Computed values

1. cubic Sn7Pb in P-43m, no. 215: revTPSS formation energy 0.1 eV per atom
2. tetragonal RbKAgNbO4 in I-4, no. 82: r²SCAN+D3(BJ)-ATM volume 20 Å³ per atom
3. orthorhombic MgCd4SSe4 in Imm2, no. 44: PBEsol transverse speed of sound in a polycrystal 1.763 km/s, elastic Debye temperature 197.2 K
4. trigonal Sr3SeTe2 in P-3m1, no. 164: revM11 theoretical band gap 7.1 eV
5. trigonal Ga3PAs2 in P3m1, no. 156, uniaxial strain ∥ [0001]: +1%: r2SCAN mean transverse strain -0.158 %
6. monoclinic Ag3BiTe4 in C2/m, no. 12: HSE06 (remark: doubtful: it includes the strain energy of another functional's geometry) formation energy -0.1 eV per atom
7. rhombohedral Sr2Y in R-3m, no. 166: AM05 volume 43 Å³ per atom
8. rhombohedral CdPbTe2 in R-3m, no. 166: PBEsol shear modulus (Hill average) 19.94 GPa, Young's modulus (Hill average) 52.78 GPa, elastic constant C11 75.07 GPa, elastic constant C12 35.37 GPa, elastic constant C13 39.87 GPa, elastic constant C33 68.37 GPa